## AgCu2Cl4 in P-42m
PET-MAD-S 1.6 (machine-learned potential) results
E_form: -0.65 eV per atom

## Ir2PtNi in I-4m2
MACE-MPA-0 (machine-learned potential) results
E_form: 0.03 eV per atom

## TiPt2S3Se3 in Cm
LDA results
remark: doubtful: it includes the strain energy of another functional's geometry
E_form: -0.72 eV per atom

## CaAuAs in P4/nmm
RPA@r²SCAN results
E_form: -0.74 eV per atom

## NiAg5In4 in C2/m
PET-OMat-S (machine-learned potential) results
E_form: 0.00 eV per atom

## ordered W0.5Mo0.5STe in P-3m1
r²SCAN+D3(BJ) results
E_form: -0.55 eV per atom

## Ca4GeTeSe4 in I4/m
HSE results
remark: doubtful: it includes the strain energy of another functional's geometry
E_form: -1.70 eV per atom

## Ba3CaS4 in Pmma
r²SCAN+D4 results
remark: doubtful: it includes the strain energy of another functional's geometry
E_form: -2.42 eV per atom

## Ga2Al2NSb3 in P3m1
LDA results
remark: doubtful: it includes the strain energy of another functional's geometry
E_form: 0.01 eV per atom

## chalcopyrite ZnSnN2 in I-42d
MACE-MPA-0 (machine-learned potential) results
E_form: 0.01 eV per atom

## ordered Mg0.8Zn0.2Se0.4Te0.6 in Cm
PET-MAD-S 1.6 (machine-learned potential) results
E_form: -1.09 eV per atom

## MgIr2O6 in P-421m
LAK results
remark: doubtful: it includes the strain energy of another functional's geometry
E_form: -1.37 eV per atom

## NiFeCo6 in Cmmm
AM05 results
remark: doubtful: it includes the strain energy of another functional's geometry
E_form: 0.02 eV per atom

## Li3GaH6 in C2/m
HSE results
remark: doubtful: it includes the strain energy of another functional's geometry
E_form: -0.16 eV per atom

## Rb2TlLuCl6 in P4/mmm
rev-vdW-DF2 results
E_form: -1.94 eV per atom

## Ga4AlBAs6 in P3m1
r²SCAN results
E_form: -0.32 eV per atom

## ordered VSnS1.5Se2.5 in P3m1, FM spin arrangement
LDA results
remark: doubtful: it includes the strain energy of another functional's geometry
E_form: -0.51 eV per atom

## Ca2MgHg4Ga3 in P-4m2
HSE results
remark: doubtful: it includes the strain energy of another functional's geometry
E_form: -0.33 eV per atom

## WMoS2Se2 in P3m1
mBEEF results
remark: doubtful: it includes the strain energy of another functional's geometry
E_form: -0.65 eV per atom

## InScBi in P4/nmm
SCAN results
remark: doubtful: it includes the strain energy of another functional's geometry
E_form: -0.45 eV per atom

## Au2CdPbS3Te in Cm
GGA-PBEsol results
remark: doubtful: the cell's symmetry or starting geometry may have kept it from a lower structure
E_form: -0.11 eV per atom

## ZrTaW in Imma
GGA-PBEsol results
E_form: -0.06 eV per atom

## Sb4Ta2O11 in P-1
SevenNet-0 (machine-learned potential) results
E_form: -1.99 eV per atom

## Zr3S2Te2Se2 in P1, P1 site ordering, fraction of unlike pairs = 53%
rev-vdW-DF2 results
E_form: -1.31 eV per atom